Simulation summary

HSE06 predicts that Zn_Dy in C-type dysprosium(III) oxide (on the 8a site with 6 O neighbours at a mean 2.28 Å) (remark: this charge state isn't settled) has a distance from the Zn atom to its nearest neighbour, O (charge +1) of 1.98 Å, a displacement of the Zn atom from the lattice site (charge +1) of 0.45 Å, a distance from the Zn atom to its nearest neighbour, O (charge -1) of 2.20 Å and a displacement of the Zn atom from the lattice site (charge -1) of 0.05 Å.